Crystal; Symmetry; System; Theory; Remark; Result
elementary step COOH* + * → CO* + OH* on Rh(211); -; -; harmonic transition-state theory on optB88-vdW//rev-vdW-DF2; the same calculation in rev-vdW-DF2 missed its lab check on barriers; "log10 of the rate constant of the forward reaction in s⁻¹ at 200 °C 9.1; log10 of the rate constant of the forward reaction in s⁻¹ at 300 °C 9.9; log10 of the rate constant of the forward reaction in s⁻¹ at 400 °C 10.5; log10(k_rev/s⁻¹) at 300 °C, per site at unit coverages 0.1"
gaseous N,N'-dimethylacetamidine (HMe-amd); -; N atom (bonded to 2 C), isolated molecule; PBEsol ΔSCF on r²SCAN+rVV10 geometries; -; "binding energy Eb of the nitrogen 1s level with respect to the vacuum level on a scale anchored to one measured peak 403.23 eV; N 1s XPS peak shift in binding energy, referenced to N with 3 bonded H neighbours in NH3 vapour -2.29 eV"
monoclinic hafnium oxide; P21/c; Cu interstitial defect, charge +3, atom: Hf with 7 O at 2.03 to 2.21 Å and 1 Cu at 2.58 Å, 2.6 Å from the defect; PBEsol ΔSCF on r²SCAN geometries; "such values missed their lab check, which had only other elements; the frozen core may make Hf's shifts 10 to 20% too large"; Hf 4f XPS chemical shift relative to the defect-free host 0.63 eV
clean Si(100)-p(2×2) surface with asymmetric dimers; -; "N atom (in N2, which has no bond to the surface; bonded to N; one of 2 alike) of reacted N2O (split into N2 (with no bond to the surface) and O (on Si)), coverage 0.85 per nm²"; r²SCAN ΔSCF on r²SCAN+rVV10 geometries; "not checked against measurements; other products may be lower"; N 1s core-level shift in the initial-state approximation (referenced to N bonded to N in gas-phase N2O) 0.70 eV
monoclinic (P21/c) HfO2 with Er on 6.25% of the cation sites and compensating vacancies on 1.56% of the O sites; -; clamped to the polar phase's (001) plane at -2% biaxial strain, in its own lowest orientation, one quasi-random Hf30Er2O63 cell; r²SCAN+rVV10; -; "Er effective coordination number 6.7; average bond length of Er 2.233 Å; Hf effective coordination number 6.5; average bond length of Hf 2.104 Å; O effective coordination number 3.4; average bond length of O 2.109 Å"
Mo (110), bare; -; reaction HfI4 → HfI3* + I*, 1.12 nm² cell, gas at 10 Pa; transition-state theory on r²SCAN+rVV10; "this method missed its lab check on sticking probabilities; no saddle was found; the path is probably at a poor site"; log10 of the site-normalised forward rate (s⁻¹) at 250 °C, reverse step neglected 3.9
GaN (wurtzite), Y content 33.3% of cation sites; -; stress-free, one quasi-random Ga32Y16N48 cell; HSE06; this method missed its lab check; theoretical bandgap (counting any defect levels) 3.05 eV
polar orthorhombic (Pca21) Hf0.5Zr0.5O2 with Ca on 3.12% of the cation sites and compensating vacancies on 1.56% of the O sites; -; stress-free, one quasi-random Zr16Hf15CaO63 cell; HSE06; not checked against measurements; "polycrystalline bulk modulus in the Hill approximation 210 GPa; Hill-averaged shear modulus 106 GPa"
gas-phase reaction Si(NMe2)3(OEt) → Si(NMe2)2(OEt) + NMe2; -; -; a collision-limit estimate on r²SCAN-D4//PBE0-D3(BJ); not checked against measurements; "upper limit of log10 k∞ (k∞ in s⁻¹) at 200 °C -21.1; upper limit of log10 k∞ (k∞ in s⁻¹) at 300 °C -13.8; upper limit of log10 k∞ (k∞ in s⁻¹) at 400 °C -8.7"
the reaction CH3CH(CH3)NC* → CH3CH(CH2)NC* + H* on Ni(111); -; -; RPBE//rev-vdW-DF2; -; energy barrier for the surface reaction from the adsorbed initial state 1.35 eV
gaseous Zr(NMe2)2(OH); -; name: bis(dimethylamido)(hydroxo)zirconium; binary-encounter-Bethe (BEB) theory on Hartree-Fock orbitals with an ωB97M-V threshold; "not checked against measurements; Hartree-Fock's electronic state may differ from DFT's"; "total EI cross section (8 eV) 0.715 Å²; total EI cross section (10 eV) 1.43 Å²; total EI cross section (12 eV) 2.39 Å²; total EI cross section (15 eV) 4.32 Å²; total EI cross section (20 eV) 8.74 Å²; total EI cross section (30 eV) 15.3 Å²"
an extra Mg atom in amorphous TiN; -; relaxed from the largest voids, mean over sites; r²SCAN; a learned potential made the glass; "Bader effective charge of Mg at the easiest hop's saddle, positive for electron loss 1.64 e; V_Bader(Mg) at the lowest-barrier saddle point 5.3 Å3; Mg magnetic moment at the saddle point of the easiest hop 0.0 Bohr magnetons; d_min(Mg–X), X = any atom, at the lowest-energy-barrier saddle point 2.04 Å"
a-InGaZnO4 at a low density of 4.75 g/cm³; -; "O atom (bonded to 2 In and 1 Ga; 3.48 Å from the defect) at interstitial H (charge -1; as H on metal; nearest metals In at 1.8 Å, Ga at 2.8 Å, In at 3.1 Å, In at 3.1 Å and Zn at 3.2 Å)"; r²SCAN; "not checked against measurements; a learned potential made the glass; usually not the lowest form at this charge; without the cell's charged background, about 0.2 eV higher per unit of positive charge; with the core hole its sign may differ"; "O 1s binding energy shift without final-state effects, relative to the O average in the defect-free film -0.64 eV; initial-state O 1s core-level binding energy shift relative to the same atom in the defect-free structure -0.16 eV"
antipolar Pbca-ZrO2 with 6.25% of the host cations replaced by lutetium and 6.25% by tantalum; -; stress-free, one quasi-random Zr28Lu2Ta2O64 cell; r²SCAN+rVV10; -; "Lu effective coordination number 6.9; average bond length of Lu 2.233 Å; Zr effective coordination number 6.8; average bond length of Zr 2.148 Å; Ta effective coordination number 6.8; average bond length of Ta 2.052 Å"
short-circuited metal-insulator-metal stack (metal: Al(111), insulator: wurtzite GaN(0001)); -; 8 cation planes thick, fcc Al strained to fit the film, single domain; LDA on r²SCAN+rVV10 geometries; "not checked against measurements; an electrode reconstructed; an interface reacted; sensitive to the k-mesh"; through-thickness electric field in the film (positive along P, negative against it) 0.7 MV/cm
amorphous indium gallium zinc oxide with an atomic ratio of In:Ga:Zn = 1:1:2; -; "O atom (of a hydroxyl; neighbours Ga at 1.87 Å (which has 4 O), Zn at 1.93 Å (4 O); H at 1.012 Å; 1.01 Å from the defect) at interstitial H (charge +1; as a hydroxyl; nearest metals Zn at 2.3 Å, Ga at 2.4 Å, Ga at 2.7 Å, Zn at 2.9 Å and Zn at 3.1 Å), 1 eV broadening, energy scale calibrated to ZnO's measured peak"; r²SCAN with half a core hole; "such values missed their lab check; a learned potential made the glass; includes a lasting rearrangement of the glass"; "leading-edge position of the O K-edge XAS at σ_abs = 0.25 Mb 533.89 eV; centroid energy of the O K-edge absorption spectrum between 528 and 548 eV 540.41 eV; position of the 1st of 2 absorption peaks at the O K edge 537.7 eV; O K-edge absorption peak energy (2nd of 2 peaks) 541.6 eV"
cyclo[C(CH2CH3)(O)CHCHCHCH]* → EtCp* + O* on Ir(111); -; -; harmonic transition-state theory on rev-vdW-DF2; this method missed its lab check on barriers; "log10 of the rate constant of the forward reaction in s⁻¹ at 200 °C 3.9; log10 of the rate constant of the forward reaction in s⁻¹ at 300 °C 5.6; log10 of the rate constant of the forward reaction in s⁻¹ at 400 °C 6.7; log10(k_rev/s⁻¹) at 300 °C, per site at unit coverages 1.2"
monoclinic (P21/c) ZrO2 with Ta on 12.5% of the cation sites and N on 6.25% of the anion sites; -; stress-free, one quasi-random Zr28Ta4O60N4 cell; r²SCAN+rVV10; -; "angle between the a and c axes of the monoclinic cell (β) 99.3 deg; cell volume per cation 34.72 Å3"
cobalt; P63/mmc; freestanding [2-1-10]-oriented nanowire, 0.87 nm in diameter,, 14 atoms per repeat; RPBE on rescaled PBEsol geometries; this method missed its lab check on elements' work functions; workfunction ϕ 4.31 eV
otherwise clean GaN(11-20); -; "reaction H2O(g) + H* → OH* + H2(g) (exchange with a surface group; the molecule's H atom bonds to the surface group's H atom, and the rest of the molecule stays on the surface) at a surface Ga atom, 1.14 nm² cell"; r²SCAN+rVV10; charges from the smooth valence density; "q_Bader(reacting Ga) at the TS 1.55 e; q_Bader(reacting O) at the TS -1.23 e"
aqueous-phase Si–N bond scission by F⁻/NH4⁺ in the SiN_x model cluster Si(NH2)3-NHSiH3; -; 3 further explicit waters, etchant at 1 mol/L, its parts already together, associative path; ωB97M-V/C-PCM//B3LYP-D4; "this method missed its lab check; probably overstates the barrier, as another protonated group would leave first; ωB97M-V's Si-N barriers are far below those from measured etch rates"; "ΔG‡ at 25 °C (maximum rise in G from the reactants or any prior on- or off-path minimum) 66.2 kJ/mol; log₁₀(k_TST/s⁻¹) per bond (25 °C, [preassociated etchant] = 1 M) 1.2"
SiH3SiH2SiH2 adsorbed on Si-terminated Mo3Si(110); -; -; rev-vdW-DF2; "this method missed its lab check; an adsorbate has partly split"; E_form using SiH4 gas and H2 gas as references -1.97 eV
rutile TiO2 with 2 Ge for Ti in 8 formula units; -; one quasi-random cell, stress-free, space group P1, the ideal rutile cell's axes a ≤ b; PBEsol; not checked against measurements; "a 4.552 Å; lattice constant b 4.552 Å; cell parameter along the c axis 2.935 Å; cell volume divided by the number of formula units 30.40 Å3; largest cell-angle deviation Δθ_max from 90° 0.1 deg"
splitting of adsorbed Ta(NH2)Cl2 into adsorbed Ta(NH)Cl2 and one hydrogen adatom on the nitrogen-terminated (10-11) plane of epsilon-phase TaN; -; -; optB88-vdW//rev-vdW-DF2; the same calculation in rev-vdW-DF2 missed its lab check; energy barrier for the surface reaction from the adsorbed initial state 1.00 eV